{"compound": "a-Y2O3-coated a-SiO2", "system": "O atom (bonded to 4 Y at 2.21 to 2.25 Å; 1.3 Å into the amorphous Y2O3 from the interface) in a stack", "method": "r²SCAN ΔSCF on HSE06 geometries", "remark": "atoms' shifts narrowly missed their lab check; one small model of the interface", "O 1s core-level shift with respect to the mean binding energy in the a-Y2O3 interior [eV]": 0.38}
{"compound": "amorphous phase of InGaZnO4 (270 K/ps quench)", "system": "O atom (of a hydroxyl; neighbours Zn at 2.08 Å (which has 4 O), In at 2.22 Å (6 O), In at 2.25 Å (6 O); H at 0.971 Å; 0.97 Å from the defect) at interstitial H (charge +1; as a hydroxyl; nearest metals In at 2.7 Å, Zn at 2.8 Å, In at 2.8 Å, In at 3.1 Å and In at 3.1 Å)", "method": "LAK ΔSCF on r²SCAN geometries", "remark": "a learned potential made the glass; includes a lasting rearrangement of the glass; without the cell's charged background, about 0.2 eV higher per unit of positive charge", "O 1s core-level binding energy shift relative to the O average in the defect-free film [eV]": 1.62}
{"compound": "amorphous In-Ga-Zn oxide (In:Ga:Zn = 1:2:1)", "system": "O atom (neighbours Ga at 1.85 Å (which has 4 O), Ga at 1.96 Å (5 O), Zn at 2.08 Å (5 O), In at 2.19 Å (5 O)), defect-free, quenched sample 2", "method": "LAK ΔSCF on r²SCAN geometries", "remark": "not checked against measurements; a learned potential made the glass", "O 1s core-level binding energy shift relative to the O average in the defect-free film [eV]": 0.30}
{"compound": "amorphous In-Zn-O with In:Zn = 1:5", "system": "O atom (neighbours Zn at 1.99 Å (which has 4 O), In at 2.05 Å (5 O), In at 2.12 Å (5 O); 3.88 Å from the defect) at an O vacancy holding two H (charge 0; as two H on metals; the missing O was bonded to 1 In and 3 Zn; nearest metals Zn at 2.0 Å, Zn at 2.1 Å, In at 2.4 Å, Zn at 2.6 Å and Zn at 2.6 Å)", "method": "r²SCAN ΔSCF", "remark": "not checked against measurements; a learned potential made the glass", "O 1s core-level binding energy shift relative to the O average in the defect-free film [eV]": -0.28}
{"compound": "monoclinic ZrO2", "space_group": "P21/c", "system": "N on O's site next to a vacancy of O, charge +1, on the O site with 3 Zr at 2.05 to 2.16 Å and the O site with 4 Zr at 2.15 to 2.27 Å, atom: O with 4 Zr at 2.04 to 2.32 Å, 4.1 Å from the defect", "method": "PBEsol ΔSCF on r²SCAN geometries", "remark": "such values missed their lab check", "O 1s core-level shift relative to the same site in the perfect crystal [eV]": 0.49, "O 1s XPS chemical shift vs. the mean of all oxygen sites in the defect-free crystal [eV]": 0.71}
{"compound": "amorphous In-Ga-Zn oxide (In:Ga:Zn = 4:2:3)", "system": "O atom (neighbours Ga at 1.84 Å (which has 4 O), Ga at 1.84 Å (4 O), Zn at 1.99 Å (4 O)), defect-free, quenched sample 3", "method": "r²SCAN ΔSCF", "remark": "not checked against measurements; a learned potential made the glass", "O 1s core-level binding energy shift relative to the O average in the defect-free film [eV]": 0.63}
{"compound": "layer of (001)-oriented m-HfO2 with an amorphous SiO2 underlayer", "system": "O atom (bonded to 1 Si at 1.67 Å and 2 Hf at 2.12 to 2.32 Å; 3.0 Å from the defect's centre; 0.5 Å into the monoclinic HfO2 from the interface) at an O vacancy (charge 0; 1.8 Å into the monoclinic HfO2 from the interface) in a stack", "method": "r²SCAN ΔSCF on HSE06 geometries", "remark": "atoms' shifts narrowly missed their lab check; one small model of the interface", "O 1s core-electron binding energy (CEBE) minus its mean inside the monoclinic HfO2 without the defect [eV]": 0.98}
{"compound": "amorphous HfO2 on amorphous InGaZn4O7", "system": "O atom (bonded to 2 Zn at 2.02 to 2.12 Å, 1 Hf at 2.10 Å and 1 In at 2.34 Å; 2.7 Å from the defect's centre; 1.0 Å into the amorphous InGaZn4O7 from the interface) at an O vacancy with added F (charge +1; 0.3 Å into the amorphous InGaZn4O7 from the interface) in a stack", "method": "HSE06 ΔSCF", "remark": "atoms' shifts narrowly missed their lab check; one small model of the interface", "O 1s core-level shift relative to the same atom in the defect-free structure [eV]": 0.49}
{"compound": "amorphous In-Ga oxide (In:Ga = 3:1)", "system": "O atom (neighbours Ga at 1.98 Å (which has 4 O), In at 2.13 Å (5 O), In at 2.24 Å (6 O), In at 2.25 Å (6 O); 2.62 Å from the defect) at an O vacancy holding two H (charge 0; as two H on metals; the missing O was bonded to 2 In and 2 Ga; nearest metals Ga at 2.1 Å, In at 2.1 Å, Ga at 2.2 Å, In at 2.5 Å and Ga at 3.3 Å)", "method": "LAK ΔSCF on r²SCAN geometries", "remark": "not checked against measurements; a learned potential made the glass", "O 1s core-level binding energy shift relative to the O average in the defect-free film [eV]": 0.25}
{"compound": "amorphous Ga-Zn-O with Ga:Zn = 1:5", "system": "O atom (of a hydroxyl; neighbours Zn at 2.01 Å (which has 4 O), Zn at 2.09 Å (4 O), Zn at 2.18 Å (4 O); H at 0.969 Å; 0.97 Å from the defect) at interstitial H (charge +1; as a hydroxyl; nearest metals Zn at 2.6 Å, Zn at 2.7 Å, Zn at 2.8 Å, Zn at 3.0 Å and Zn at 3.0 Å)", "method": "r²SCAN ΔSCF", "remark": "a learned potential made the glass; includes a lasting rearrangement of the glass; without the cell's charged background, about 0.2 eV higher per unit of positive charge", "O 1s core-level binding energy shift relative to the O average in the defect-free film [eV]": 1.60}
{"compound": "Al2O3-covered Al0.25Ga0.75N(0001)", "system": "O atom (bonded to 3 Al at 1.76 to 1.86 Å; 3.2 Å from the defect's centre; 5.2 Å into the amorphous Al2O3 from the interface at the Ga face (0001) of Al0.25Ga0.75N) at an O vacancy (charge +2; 3.9 Å into the amorphous Al2O3 from the interface at the N face (000-1) of Al0.25Ga0.75N) in a stack", "method": "PBEsol ΔSCF on HSE06 geometries", "remark": "atoms' shifts narrowly missed their lab check; one small model of the interface; the glass has partly ordered; includes a wider rearrangement of the stack; atoms move off their sites", "O 1s XPS peak shift toward higher binding energy from the average position inside the amorphous Al2O3 before the defect is introduced [eV]": 1.07, "initial-state contribution to the O 1s core-level shift relative to the mean line position inside defect-free amorphous Al2O3 [eV]": 0.90, "final-state contribution to the O 1s core-level shift relative to the mean line inside defect-free amorphous Al2O3 [eV]": 0.17}
{"compound": "Al-doped HfO2/SiO2/Si(001)", "system": "O atom (bonded to 2 Si at 1.61 Å with an angle of 141°; 3.0 Å into the amorphous SiO2 from the Si/SiO2 interface at the channel's upper face) in a stack", "method": "r²SCAN ΔSCF on HSE06 geometries", "remark": "atoms' shifts narrowly missed their lab check; one small model of the interface", "O 1s core-level shift (CLS) from the average BE inside the amorphous SiO2 covering the channel's upper face [eV]": -0.11}